Calculated properties

Compound, System, Theory, Remark, Lower limit of log10 of the uptake rate on oxidised Cu over that on SiO2 (150 °C), Upper limit of log10 of the uptake rate on oxidised Cu over that on SiO2 (150 °C)
Cu2O(100) with 5.6 bridging OH per nm² (a model of copper's native oxide) versus amorphous SiO2 with 4.1 OH per nm², "initial uptake of dichlorobis(cyclopentadienyl)hafnium with no inhibitor, precursor at 10 Pa", transition-state theory on optB88-vdW//r²SCAN+rVV10 (no better than guessing on published processes), "r2SCAN+rVV10 missed its lab check on sticking probabilities; first steps on ideal surfaces, not a film's selectivity; one patch of a glass that a learned potential made; the limits are for a further step that takes 1 s or no time; the reference surface relaxed to a lower form; the slab has a lower form; this approach missed its lab check on selectivity; uptake on SiO2 may be too low", 0.0, 1.0